Computed values

crystal & symmetry & system & theory & result \\
\hline
ordered Hf₀.₅Zr₀.₅O₂ & Pc & W–Y complex (W_Hf–Y_Hf), polar orthorhombic phase, Hf and Zr in alternate (001) planes, charge 0, spin 1/2, about C1 symmetry & PBEsol on HSE06 geometries & integrated spin density summed over all Hf sites 0.01 electrons; integrated spin density summed over all O sites 0.26 electrons; integrated spin density summed over all W sites 0.67 electrons; integrated spin density summed over all Y sites 0.00 electrons; integrated spin density summed over all Zr sites 0.07 electrons \\
monoclinic HfO₂ & P2₁/c & Lu–Li complex (Lu_Hf–Liᵢ), charge +1, spin 1/2, about C1 symmetry & HSE06 & integrated spin density summed over all Hf sites -0.04 electrons; integrated spin density summed over all Li sites 0.00 electrons; integrated spin density summed over all Lu sites 0.00 electrons; integrated spin density summed over all O sites 1.04 electrons \\